{"compound": "H-terminated Si(100)-(2×1), one H per surface dimer atom", "system": "SnCl4 adsorbed, 1.18 nm² surface unit cell, gas-phase pressure of 10 Pa", "method": "transition-state theory on rev-vdW-DF2//r2SCAN+rVV10", "remark": "not checked against measurements", "log10 of the equilibrium fractional coverage by the intact molecule, ignoring reactions (250 °C)": -9.5}
{"compound": "the gas-phase reaction Sr(hfac)2 → Sr(hfac) + hfac", "system": "hfac: hexafluoroacetylacetonato", "method": "PBE0-D3(BJ)", "remark": "not checked against measurements", "bond dissociation enthalpy at 298 K [kJ/mol]": 505.2, "reaction entropy at 298 K and 1 bar [J/(mol K)]": 203}
{"compound": "3C-SiC", "space_group": "F-43m", "system": "Cl on C's site, charge +1, no free-carrier scattering, 1e20 defects/cm³", "method": "HSE06 (partly with r2SCAN force constants) + T-matrix and Boltzmann transport", "remark": "the same calculation in r2SCAN missed its lab check on dopants that give free carriers; the defect's scattering is probably a little low; may not be converged in the phonon mesh; from a small supercell, whose images affect the defect strongly", "lattice thermal conductivity at 200 K [W/(m K)]": 369, "lattice thermal conductivity at 400 K [W/(m K)]": 189, "lattice thermal conductivity at 600 K [W/(m K)]": 133}
{"compound": "m-ZrO2 (P21/c) with Ge on 12.5% of cation sites, arranged so the dopants fill neighbouring cation planes in turn, the planes normal to the polar phase's b axis", "system": "Zr28Ge4O64 periodic cell, no epitaxial constraint, relaxed lattice", "method": "DFT (PBEsol)", "remark": "not checked against measurements; the monoclinic phase is strongly distorted", "shortest edge of the pseudocubic cell [Å]": 5.082, "middle edge of the pseudocubic cell [Å]": 5.123, "longest edge of the pseudocubic cell [Å]": 5.343}
{"compound": "Si32C16O48H32 supercell representing OSG (SiCOH) with one CH2 bridge per three oxygen bridges", "system": "one HF molecule, bottleneck in one cell, ring of 9 Si + 3 C + 6 O, center 1.52 Å from the closest atom of the pristine glass, closest contact d(F–H) = 2.17 Å", "method": "transition-state theory on r2SCAN+rVV10", "remark": "not checked against measurements; the glass is a bond-switching model; uncertain by an order of magnitude or more; a real film may be far more permeable", "log10 of the permeability in mol/(m s Pa) (that cell's, dilute gas, 200 °C)": -12.4, "log10 of the permeability in mol/(m s Pa) (that cell's, dilute gas, 400 °C)": -12.6}
{"compound": "hexagonal La2O3", "system": "Zn on the La site (ZnLa), M_tot = 1 μ_B at q = -2, M_tot = 0 μ_B at q = -3", "method": "HISS", "remark": "one charge is never the lowest (negative U)", "mass-weighted displacement ΔQ between the charge states (-2/-3) [amu^½ Å]": 5.06, "largest displacement of an atom between the charge states (-2/-3) [Å]": 0.47}
{"compound": "w-GaN:Sc with Sc at 16.7% of cation sites", "system": "film orientation (0001), -2% biaxial strain, Ga40Sc8N48 simulation cell, one quasi-random structure", "method": "DFT (LDA)", "remark": "not checked against measurements", "static permittivity perpendicular to c (at fixed strain)": 9.99, "static permittivity along c (at fixed strain)": 11.33}
{"compound": "Nb-doped InGaZnO4 (R3m, 25% of In sites substituted, 3.1×10²¹ cm⁻³)", "system": "crystal with Ga and Zn in separate layers, periodic array of neutral dopants, at the undoped r2SCAN lattice, site symmetry 3m, no spin-orbit coupling", "method": "TASK on r2SCAN geometries", "remark": "the same calculation in HSE06 missed its lab check; another form is close in energy, and other methods may prefer it; dopant states pin the Fermi level, so the carrier count is an estimate", "calculated change in the band gap on doping (between the host-like band edges) [eV]": 0.176}
{"compound": "WC", "space_group": "P-6m2", "system": "Ru on the C site (RuC)", "method": "RPBE on r2SCAN geometries", "remark": "not checked against measurements", "solution energy (against bulk Ru and diamond) [eV]": 7.56}
{"compound": "gaseous Ge(SH)4", "system": "name: tetrakis(sulfanyl)germane", "method": "ωB97M-V//ωB97X-D3(BJ)", "S 3p share of the extra electron's orbital in the relaxed anion [%]": 55, "Ge 4s share of the extra electron's orbital in the relaxed anion [%]": 25, "Ge 4p share of the extra electron's orbital in the relaxed anion [%]": 16, "root-mean-square radius of the extra electron's orbital in the relaxed anion [Å]": 2.5}
{"compound": "gas-phase reaction Ru(EtCp)2 + SiH(NH2)3 → RuH(EtCp) + Si(NH2)3(cyclo[C(CH2CH3)CHCHCHCH])", "system": "second reactant: a molecular model of a hydride on nitride; surface modeled: silicon nitride", "method": "PW6B95-D3(BJ)//ωB97X-D3(BJ)", "remark": "not checked against measurements; the saddle lies below the separated products; another of the model's groups binds in the highest saddle, which may lie too low", "activation enthalpy at 298 K (from separated reactants, singlet path) [kJ/mol]": 209.9}
{"compound": "clean Mo(110) vs. a-Si3N4 bearing 4.3 NH2/nm² and 4.3 NH/nm²", "system": "initial uptake of tetrakis(dimethylamido)molybdenum after the inhibitor bis(dimethylamino)dimethylsilane (100 Pa; a full layer wherever it stays), precursor supplied at 10 Pa", "method": "transition-state theory on r2SCAN+rVV10 (no better than guessing on published processes)", "remark": "this method missed its lab check on sticking probabilities; first steps on ideal surfaces, not a film's selectivity; one patch of a glass that a learned potential made; the reference surface relaxed to a lower form; the slab has a lower form; this approach missed its lab check on selectivity; uptake on Mo(110) may be too high", "log10 of the uptake rate on Mo(110) over that on Si3N4 (150 °C)": -16.3, "log10 of the uptake rate on Mo(110) over that on Si3N4 (250 °C)": -13.6, "log10 of the uptake rate on Mo(110) over that on Si3N4 (350 °C)": -11.9}
{"compound": "clean Ru(0001)", "system": "reaction C5H5* + H* → CpH (ligand's removal by adsorbed hydrogen; following CpH → C5H5* + H*), 1.01 nm² surface cell", "method": "transition-state theory on r2SCAN+rVV10", "remark": "not checked against measurements; the products lie above the transition state", "log10 of the rate constant of crossing the barrier in s⁻¹ (100 °C)": 1.2, "log10 of the rate constant of crossing the barrier in s⁻¹ (200 °C)": 3.7, "log10 of the rate constant of crossing the barrier in s⁻¹ (300 °C)": 5.4, "log10 of the rate constant of crossing the barrier in s⁻¹ (400 °C)": 6.6}
{"compound": "NiAl", "space_group": "Pm-3m", "system": "free-standing 0.72 nm thick (100) film, 5 atomic layers, both faces Al-terminated", "method": "RPBE on rescaled r2SCAN geometries", "remark": "this method missed its lab check on elements' work functions", "work function [eV]": 3.84}
{"compound": "gas-phase abstraction Ru(dmbd)(CO)3 + H → Ru(CH3C(CH2)C(CH2)CH2)(CO)3 + H2", "system": "dmbd: 2,3-dimethylbutadiene", "method": "ωB97X-D3(BJ)", "reaction entropy at 298 K and 1 bar [J/(mol K)]": 22.9, "zero-point contribution to the reaction enthalpy [kJ/mol]": -9.9}
{"compound": "AlH3(NMe3) adsorbed on α-cristobalite SiO2(101) with 4.9 single silanols per nm²", "system": "adsorbed without dissociation, 0.61/nm²", "method": "HSE06-D3//r2SCAN+rVV10", "remark": "the same calculation in r2SCAN+rVV10 missed its lab check", "adsorption energy (negative if bound) [eV]": -0.94}